Simulation summary

formula  space group  system  theory  energy relative to the unstrained cell [meV/atom]  mean in-plane stress, positive in tension [GPa]
monoclinic ZrS2Br2  C2/m, No. 12  -1% (001) biaxial strain  r2SCAN+D3(BJ)-ATM  1.456  -0.886